DD-r²SCANH gives substitutional beryllium on the tellurium site in β-tellurium trioxide (1/8 substitution) a calculated energy of the lowest unoccupied state relative to the highest occupied state of 1.836 eV, a net spin magnetic moment per cell of 4 μB and a largest atomic spin magnetic moment of 0.573 μB.

DFT (LDA) gives AgIn5Te8 in P-42m a calculated energy of the lowest unoccupied state relative to the highest occupied state of 0.180 eV.

DD-PBE0 gives substitutional iridium on the silicon site in strontium metasilicate in Pm-3m, No. 221 (1/8 substitution) (remark: doubtful: the run may have ended in a false, metastable or unconverged electronic or spin state) a calculated energy of the lowest unoccupied state relative to the highest occupied state of 2.223 eV.

DFT-HSE06 predicts that substitutional antimony on the tellurium site (site 1 of 5) in ordered GeS0.375Te0.625 in Pm, No. 6 (1/10 substitution) has a calculated energy of the lowest unoccupied state relative to the highest occupied state of 0.000 eV.

LAK gives substitutional rhenium on the silicon site in silica in P6322, No. 182 (25% Re substitution) (remark: doubtful: the cell's symmetry or starting geometry may have kept it from a lower structure) a calculated energy of the lowest unoccupied state relative to the highest occupied state of 0.000 eV.

DFT-HSE06 predicts that a neutral Rh vacancy (4-fold site) in Sc2Rh5AlB2 in P4/mbm (40-atom cell) has a calculated energy of the lowest unoccupied state relative to the highest occupied state of 0.000 eV.

rMS-RPBEl predicts that substitutional silver on the lead site (site 2 of 3) in O5 Pb3 Ti1 in P21, No. 4 (16.7% Ag substitution) has a calculated energy of the lowest unoccupied state relative to the highest occupied state of 0.338 eV.

SG4 gives a neutral mercury antisite on the zinc site in Hg2 Mg1 Te4 Zn1 in R3m, No. 160 (32-atom host supercell) a calculated energy of the lowest unoccupied state relative to the highest occupied state of 0.000 eV.

DFT-r2SCAN gives substitutional phosphorus on the oxygen site (site 1 of 3) in Mg5 O6 Zn1 in P-4m2, No. 115 (1/12 substitution) a calculated energy of the lowest unoccupied state relative to the highest occupied state of 0.813 eV.

DFT (LDA) gives As substituting for S (site 1 of 2) in AuAgS4 in P2/c (1 in 16) a calculated energy of the lowest unoccupied state relative to the highest occupied state of 0.000 eV.

DFT-HSE06 gives a neutral native silver interstitial in Ag1 Cl6 K1 Ru1 in P312, No. 149 (27-atom host supercell) a calculated energy of the lowest unoccupied state relative to the highest occupied state of 0.332 eV, a net spin magnetic moment per cell of 5 μB and a largest atomic spin magnetic moment of 1.401 μB.

DFT-HSE06 predicts that substitutional gold on the mercury site in wurtz-stannite Cu2HgSiS4 (1/4 substitution) has a calculated energy of the lowest unoccupied state relative to the highest occupied state of 0.000 eV.

DFT-PBEsol gives substitutional manganese on the lithium site (site 1 of 2) in lithium hexafluoroplumbate in R3, No. 146 (1/8 substitution) a calculated energy of the lowest unoccupied state relative to the highest occupied state of 0.000 eV.

DFT-PBEsol predicts that substitutional zinc on the indium site (site 1 of 4) in As2 In4 N1 P1 in Pm, No. 6 (1/16 substitution) has a calculated energy of the lowest unoccupied state relative to the highest occupied state of 0.000 eV.

DFT-r2SCAN gives substitutional rhenium on the silicon site (site 3 of 3) in HP2-silicon disulfide (1/12 substitution) a calculated energy of the lowest unoccupied state relative to the highest occupied state of 0.832 eV.

AM05 gives substitutional fluorine on the oxygen site (next to 1 V) in ferric vanadate in Imma, No. 74 (1/16 substitution) (remark: doubtful: the moment doesn't fit the electron count, so bands are partly filled on this k-mesh) a calculated energy of the lowest unoccupied state relative to the highest occupied state of 0.000 eV.

DFT-HSE06 gives substitutional carbon on the nitrogen site (site 2 of 4) in Al1 In2 N3 in R3, No. 146 (1/24 substitution) a calculated energy of the lowest unoccupied state relative to the highest occupied state of 0.621 eV, a net spin magnetic moment per cell of 1 μB and a largest atomic spin magnetic moment of 0.287 μB.

M11 gives neutral xenon at an interstitial site in F6 Li1 Ru1 in P312, No. 149 (24-atom host supercell) a calculated energy of the lowest unoccupied state relative to the highest occupied state of 7.678 eV, a net spin magnetic moment per cell of 7 μB and a largest atomic spin magnetic moment of 2.512 μB.

SOGGA gives substitutional tungsten on the copper site in delafossite copper indium oxide in R-3m, No. 166 (1/7 substitution) a calculated energy of the lowest unoccupied state relative to the highest occupied state of 0.000 eV.

DFT-HSE06 gives MgV2O2F6 in C2 a calculated energy of the lowest unoccupied state relative to the highest occupied state of 3.127 eV and a largest atomic spin magnetic moment of 0.847 μB.

DFT-PBEsol gives a neutral molybdenum-site vacancy in Fe1 K1 Mo2 O8 in P-3, No. 147 (36-atom host supercell) a calculated energy of the lowest unoccupied state relative to the highest occupied state of 0.313 eV.

vdW-DF-C09 gives a neutral La vacancy in La6IrO12 in R-3 (38-atom cell) a calculated energy of the lowest unoccupied state relative to the highest occupied state of 0.000 eV.

optB88-vdW gives Se substituting for Sb (site 4 of 5) in In7PAsSb5 in P1 (1 in 10) a calculated energy of the lowest unoccupied state relative to the highest occupied state of 0.000 eV.

DFT-PBEsol gives substitutional indium on the zinc site (next to 4 Se) in Hg1 Se2 Te1 Zn2 in P3m1, No. 156 (1/8 substitution) a calculated energy of the lowest unoccupied state relative to the highest occupied state of 0.000 eV.